Q: What does GW (G0W0 from HSE06) give for HfSi5N8 (space group I-4) ((001) biaxial strain, ε∥ = +3%, ε⊥ = 0)?
A: The calculated energy band gap is 4.9 eV.

Q: What does PBEsol give for D019 Co3W (space group P63/mmc) ((0001) biaxial strain, ε∥ = +2.4%, ε⊥ = 0)?
A: The calculated energy band gap is 0.0 eV.

Q: What does HSE06 give for Sn2Pb2Rb3Cs (space group Pm)?
A: The calculated energy band gap is 0.0 eV.

Task: estimate the TPSSh result for Al2Se3 (space group Pna21) (ε_[100] = -0.8%, uniaxial).
Answer: calculated energy band gap 1.9 eV
Measurements on unstrained Al2Se3 (wurtzite, P63mc) find a band gap of 3.1 eV (298 K).